DFT results

| Crystal | System | Method | Remark | Shortest bond from adsorbate F to surface Si [Å] |
|---|---|---|---|---|
| ClF3 on unpassivated CoSi2(111), Si-Co-Si trilayer-terminated | coverage 0.91 per nm², reacted: split into Cl (on Si) and 3 × F (on Si), 3 Cl-F bonds opened | rev-vdW-DF2 | distant slab atoms move, so it may depend on the cell's size | 1.61 |